First-principles data

Stillinger-Weber (force field) gives CdZn4S5 (R3m) a bulk modulus B_0 of 79 GPa.